Formula, Case, Functional, DOS within ~0.2 eV of E_F [states/eV per atom]
GaSbSe3, sheet, GGA-PBEsol, 0.309